With r2SCAN ΔSCF on r2SCAN+rVV10 geometries, we obtain for a surface Hf atom (bonded to 6 O, and to O of the adsorbate; 1.8 Å below the adsorbate-free surface's top heavy atom) beside intact adsorbed H2O2 on hydroxyl-covered monoclinic HfO$_{2}$(-111) with OH densities of 2.3 nm⁻² (terminal) and 2.3 nm⁻² (bridging) (areal coverage of 0.76 per square nanometer) (remark: its lab check passed, but had no case like this; less sure for a transition metal in a compound) a Hf 4f7/2 binding energy shift relative to the substrate peak of 0.11 eV, an initial-state Hf 4f7/2 chemical shift referenced to the substrate signal of 0.03 eV and a Hf 4f7/2 core-level shift from the substrate line (final-state part only) of 0.08 eV. Calculations on a Hf atom (in C7H11HfN; bonded to N and 5 C, and to 2 O of the surface) of the adsorbed product of the step O-Hf(C5H5)(NMe2)2* + H → O-Hf(C5H5)(NMe2)* + HNMe2 (earlier: HfCp(NMe2)3 binds at O-H and loses NMe2 as HNMe2) on α-cristobalite SiO2(101) with 4.9 single silanols per nm² (coverage 0.61 per nm²) with r2SCAN ΔSCF on r2SCAN+rVV10 geometries (remark: not checked against measurements; the product may have lower forms; about the mean of a spin-split line; less sure for a transition metal in a compound) yield a Hf 4f7/2 core-level shift relative to Hf bonded to 3 N and 5 C in gas-phase HfCp(NMe2)3 of 0.28 eV, an initial-state part of the Hf 4f7/2 shift (relative to Hf bonded to 3 N and 5 C in gaseous HfCp(NMe2)3) of 0.69 eV and a final-state (screening) part of the Hf 4f7/2 shift (relative to Hf bonded to 3 N and 5 C in gaseous HfCp(NMe2)3) of -0.41 eV. With HSE06 ΔSCF on r2SCAN+rVV10 geometries, we obtain for a Hf atom (in C6H23HfN6Ti; bonded to 3 N, and to 4 N of the surface) of the adsorbed product of the step Hf-N-H* + Ti(NMe2)4 → Hf-N-Ti(NMe2)3* + HNMe2 (earlier: HfCl4 binds at N-H and loses Cl as HCl, then NH3 replaces the grafted group's Cl with NH2, releasing HCl (three times)) on NH$_{2}$/NH-terminated β-Si$_{3}$N$_{4}$(0001) with 6.0 NH$_{2}$ nm⁻² and 6.0 NH nm⁻² (areal coverage of 0.67 per square nanometer) (remark: not checked against measurements; the product may have lower forms; less sure for a transition metal in a compound) an E$_{B}$(Hf 4f7/2) − E$_{B}$(Hf 4f7/2 of Hf bonded to 4 Cl in gas-phase HfCl$_{4}$) of -5.22 eV. With PBEsol ΔSCF on r2SCAN+rVV10 geometries, we obtain for a Hf atom (in Cl3Hf; bonded to 3 Cl, and to 2 N of the surface) of the adsorbed product of the step N-H* + HfCl4 → N-HfCl3* + HCl on Si(100)-(2×1), with one NH2 and one H on each dimer, and every NH2 on the same side of the row (coverage 0.85 per nm²) (remark: not checked against measurements; the product may have lower forms; less sure, as electrons probably drifted into a level that the hole pulls down; less sure for a transition metal in a compound) an E$_{B}$(Hf 4f7/2) − E$_{B}$(Hf 4f7/2 of Hf bonded to 4 Cl in gas-phase HfCl$_{4}$) of -3.51 eV. With r2SCAN ΔSCF on r2SCAN+rVV10 geometries, we obtain for a Hf atom (in C9H24HfN3; bonded to 3 N, and to 3 O of the surface) of the adsorbed product of the step O-H* + Hf(NEtMe)4 → O-Hf(NEtMe)3* + HNEtMe on hydroxylated β-Ga$_{2}$O$_{3}$(010) surface with 5.8 terminal and 5.8 bridging OH groups per nm² (areal coverage of 0.73 per square nanometer) (remark: not checked against measurements; the product may have lower forms; less sure for a transition metal in a compound) a Hf 4f7/2 core-level shift (CLS) referenced to Hf coordinated by 4 N in the free Hf(NEtMe)4 molecule of -0.12 eV, an initial-state part of the Hf 4f7/2 shift (relative to Hf bonded to 4 N in gaseous Hf(NEtMe)4) of 0.64 eV and a final-state (screening) part of the Hf 4f7/2 shift (relative to Hf bonded to 4 N in gaseous Hf(NEtMe)4) of -0.76 eV.